{"formula": "Pb₂HfTiO₆", "sg": "No. 99", "xc": "GGA-PBE", "cell volume per atom [Å3/atom]": 13.9}
{"formula": "WMoTe4", "sg": "P-6m2", "case": "at 4.5 GPa", "xc": "r²SCAN+rVV10", "effective mass of electrons [mₑ]": 0.40}
{"formula": "Li2TaAsO6", "sg": "R3", "xc": "GGA-PBEsol", "remark": "doubtful: it includes the strain energy of another functional's geometry", "E_f [eV atom⁻¹]": -2.19}
{"formula": "GeZnO₂", "sg": "No. 115", "xc": "SevenNet-l3i5 (machine-learned potential)", "E_f [eV atom⁻¹]": -0.98}
{"formula": "Nb4AlC3", "sg": "P63/mmc", "xc": "PET-OMat-S (machine-learned potential)", "cell volume per atom [Å3/atom]": 13.2}
{"formula": "Si₅C₃Ge₂", "sg": "No. 8", "case": "uniaxial ε_[001] = +3.6%, ε⊥ = 0", "xc": "GGA-PBEsol", "remark": "doubtful", "strain-induced change in total energy [meV/atom]": 13.21}
{"formula": "wurtzite InN", "sg": "P63mc", "case": "+3% biaxial strain in the (0001) plane, other dimensions held", "xc": "MACE-MPA-0 (machine-learned potential)", "strain-induced change in total energy [meV/atom]": 23.11, "average in-plane stress (σxx + σyy)/2 (tensile > 0) [GPa]": 7.117}
{"formula": "Pb₄S₂SeTe", "sg": "No. 6", "xc": "rev-vdW-DF2", "d_min(S–first shell) [Å]": 2.867, "maximum distance from S to its first-shell neighbors [Å]": 3.277}
{"formula": "platinum ditelluride", "sg": "No. 164", "xc": "PBE+D3(BJ)", "density [g cm⁻³]": 10.35, "average nearest-neighbor distance ⟨dNN⟩ [Å]": 2.705, "cell parameter a [Å]": 4.050, "length of lattice vector c [Å]": 5.086, "⟨dNN⟩ (Te site, 3-fold coordination) [Å]": 2.705, "observed": "density = 10.16 g/cm³ (moncheite), a = 4, c = 5.19 Å (hexagonal)"}
{"formula": "Li₂HgSi₂O₆", "sg": "No. 148", "xc": "LDA", "effective mass of electrons [mₑ]": 0.42}
{"formula": "HfO2", "sg": "Pca21", "case": "-0.75% biaxial strain in the (001) plane", "xc": "GGA-PBE", "harmonic mean of the directional hole effective masses [mₑ]": 1.918, "strain-induced change in total energy [meV/atom]": 1.948, "average in-plane stress (σxx + σyy)/2 (tensile > 0) [GPa]": -3.442}
{"formula": "BaTi3O6", "sg": "P4/mmm", "xc": "PBE+U", "net spin moment [μB/atom]": 0.20}